Within r2SCAN, Cd4Ag5 (I4/mmm) is found to have a calculated band gap of 0.00 eV.
Nb₆Ti (I4/mmm, no. 139) was studied in r2SCAN, where its volume equals 17.8 Å³/atom.
Within r2SCAN+D3(BJ), ordered Mo₀.₅W₀.₅S₁.₇₅Te₀.₂₅ (P3m1, no. 156) is found to have a mean electron mass of 0.42 m_e.
Within r2SCAN, CoRhScSi₂ (C2, no. 5) (ε_[100] = +1%, uniaxial) is found to have a lattice constant a of 5.535 Å, a lattice constant b of 16.37 Å, a lattice constant c of 5.550 Å, a density of 6.010 g/cm³, a mean distance to the nearest neighbour of 2.396 Å and a shortest distance from Si to its first shell of neighbours of 2.222 Å.